InGaSe2 (R3m), sheet, 4 layers
functional: PBE+D3(BJ)
cleavage energy Ecl: 0.32 J/m^2

HfZrO4 (Pmmn), (010) surface, 7.1 Å film
functional: HSE06@PBE
ionization energy: 7.02 eV

rock-salt AgCl (#225), substitutional Au on the Ag site, substitution level 1/16
functional: TPSS
remark: doubtful: it includes the strain energy of another functional's geometry
ΔE_sub: 1.20 eV

MgGeN2 (R3m), (11-20) surface, 6.4 Å film
functional: DFT (r2SCAN)
average nearest-neighbor distance: 1.843 Å
vertical distance between the film's topmost and bottommost nuclei: 5.229 Å
closest atom–atom distance: 1.726 Å